DFT results

- Ti₃Cu₂Ga₄ in C2/m: r2SCAN mean Bader charge on titanium atoms 1.21 e, mean Bader charge on copper atoms -0.67 e, mean Bader charge on gallium atoms -0.57 e